Calculated properties

## H/SiO2 (one atom on a pristine free-standing hexagonal bilayer)
r²SCAN+rVV10 results
remark: barely checked against measurements
binding energy at the most stable site (relative to the free atom, positive if bound): 0.20 eV
energy relative to ½ H2 (at its deepest site): 2.13 eV

## Au adatom on a free-standing 1T-PtSe2 monolayer with a nearest-neighbour Se divacancy across the layer, one vacancy in the top and one in the bottom face
rev-vdW-DF2 on r²SCAN+rVV10 geometries results
remark: the same calculation in r2SCAN+rVV10 missed its lab check
binding energy at the most stable site, relative to the free atom (positive = bound): 3.50 eV
transition-state energy for penetration relative to the free atom: -1.68 eV
energy at the global minimum site vs. adatom on the pristine sheet: -2.11 eV
energy of the penetration transition state referenced to the adatom on the pristine sheet: -0.29 eV

## one In atom on free-standing monolayer 1H-TaS2 with one S vacancy in the upper face
r²SCAN+rVV10 on rev-vdW-DF2 geometries results
remark: this method missed its lab check; noisy, as this method makes the sheet falsely magnetic; a site away from the opening is lower
binding energy at the most stable site, relative to the free atom (positive = bound): 2.78 eV
energy at the global minimum site vs. adatom on the pristine sheet: 0.26 eV

## one Au atom on free-standing pristine monolayer h-BN, at 6% biaxial tension
RPBE on r²SCAN+rVV10 geometries results
remark: the same calculation in r2SCAN+rVV10 missed its lab check
binding energy at the most stable site, relative to the free atom (positive = bound): -0.10 eV
transition-state energy for penetration relative to the free atom: 6.10 eV

## one V atom on free-standing pristine monolayer 1H-WSe2
HSE06+rVV10 on r²SCAN+rVV10 geometries results
remark: the same calculation in r2SCAN+rVV10 missed its lab check; a lower state that displaces an atom of the sheet isn't counted
binding energy at the most stable site, relative to the free atom (positive = bound): 1.25 eV

## lone bismuth (Bi) atom on free-standing monolayer h-BN with a six-atom vacancy (one ring) singly H-terminated at each of 6 rim atoms
rev-vdW-DF2 on r²SCAN+rVV10 geometries results
remark: the same calculation in r2SCAN+rVV10 missed its lab check
binding energy at the most stable site, relative to the free atom (positive = bound): 0.21 eV
transition-state energy for penetration relative to the free atom: 1.52 eV
energy at the global minimum site vs. adatom on the pristine sheet: -0.03 eV
energy of the penetration transition state referenced to the adatom on the pristine sheet: 1.70 eV

## one Ca atom on free-standing monolayer 1H-MoS2 with two S vacancies, one in each face and as close as they can be
HSE06+rVV10 on r²SCAN+rVV10 geometries results
remark: the same calculation in r2SCAN+rVV10 missed its lab check
binding energy at the most stable site, relative to the free atom (positive = bound): 3.82 eV
transition-state energy for penetration relative to the free atom: 1.76 eV
energy at the global minimum site vs. adatom on the pristine sheet: -2.28 eV
energy of the penetration transition state referenced to the adatom on the pristine sheet: 3.30 eV

## isolated Mn atom on defective free-standing ML 1H-MoSe2 (one V_Se, upper Se sublayer)
HSE06+rVV10 on r²SCAN+rVV10 geometries results
remark: the same calculation in r2SCAN+rVV10 missed its lab check
binding energy at the most stable site, relative to the free atom (positive = bound): 3.41 eV
transition-state energy for penetration relative to the free atom: 0.52 eV
energy at the global minimum site vs. adatom on the pristine sheet: -2.74 eV
energy of the penetration transition state referenced to the adatom on the pristine sheet: 1.20 eV

## one Pt atom on free-standing monolayer 1T-SnS2 with one S vacancy in the upper face
rev-vdW-DF2 on r²SCAN+rVV10 geometries results
remark: the same calculation in r2SCAN+rVV10 missed its lab check
binding energy at the most stable site, relative to the free atom (positive = bound): 6.31 eV
transition-state energy for penetration relative to the free atom: -4.08 eV
energy at the global minimum site vs. adatom on the pristine sheet: -1.33 eV
energy of the penetration transition state referenced to the adatom on the pristine sheet: 0.89 eV

## cubic Cu (Fm-3m), interstitial-substitutional H-S pair (S on the Cu site), 108 atoms in the defect-free supercell
r2SCAN results
remark: not checked against measurements
binding energy of the lowest-energy configuration found (positive = attractive): 0.022 eV

## Hf adatom on a free-standing 1T-PtS2 monolayer with a nearest-neighbour S divacancy across the layer, one vacancy in the top and one in the bottom face
RPBE on r²SCAN+rVV10 geometries results
remark: the same calculation in r2SCAN+rVV10 missed its lab check; the empty opening is metastable; a lower state that displaces an atom of the sheet isn't counted; a site away from the opening is lower
binding energy at the most stable site, relative to the free atom (positive = bound): 7.30 eV
energy at the global minimum site vs. adatom on the pristine sheet: -2.62 eV

## cubic Al (Fm-3m), pair of oxygen interstitials, 108 atoms in the defect-free supercell
RPBE on rescaled r²SCAN geometries results
remark: not checked against measurements; takes r2SCAN's k-mesh correction, which is too large for this functional
binding energy of the lowest-energy configuration found (positive = attractive): 0.282 eV

## single Li atom on freestanding monolayer 1H-MoTe2 with a V_Mo defect
HSE06+rVV10 on r²SCAN+rVV10 geometries results
remark: the same calculation in r2SCAN+rVV10 missed its lab check
binding energy at the most stable site, relative to the free atom (positive = bound): 3.29 eV
transition-state energy for penetration relative to the free atom: -2.06 eV
energy at the global minimum site vs. adatom on the pristine sheet: -1.69 eV
energy of the penetration transition state referenced to the adatom on the pristine sheet: -0.46 eV

## Ga single atom on pristine 1H-phase MoSe2 monolayer, free-standing
r²SCAN+rVV10 results
remark: this method missed its lab check
binding energy at the most stable site, relative to the free atom (positive = bound): 1.25 eV
transition-state energy for penetration relative to the free atom: 1.91 eV
adsorption energy at the most stable site relative to bulk Ga, negative if more stable than the bulk: 1.79 eV
ΔETS for passing through the sheet (ref. bulk Ga): 4.94 eV

## lone Fe adatom on a suspended 1H-MoS2 sheet, one layer thick, with a 21.8° tilt boundary of pentagons and heptagons with Mo-Mo bonds
RPBE on r²SCAN+rVV10 geometries results
remark: the same calculation in r2SCAN+rVV10 missed its lab check
binding energy at the most stable site, relative to the free atom (positive = bound): 3.71 eV
transition-state energy for penetration relative to the free atom: -2.80 eV
energy at the global minimum site vs. adatom on the pristine sheet: -2.14 eV
energy of the penetration transition state referenced to the adatom on the pristine sheet: -1.23 eV

## isolated Ti atom on defective free-standing ML 1H-NbS2 (one V_S, upper S sublayer)
r²SCAN+rVV10 on rev-vdW-DF2 geometries results
remark: this method missed its lab check; noisy, as this method makes the sheet falsely magnetic
binding energy at the most stable site, relative to the free atom (positive = bound): 5.93 eV
transition-state energy for penetration relative to the free atom: -3.82 eV
energy at the global minimum site vs. adatom on the pristine sheet: 0.22 eV
energy of the penetration transition state referenced to the adatom on the pristine sheet: 2.34 eV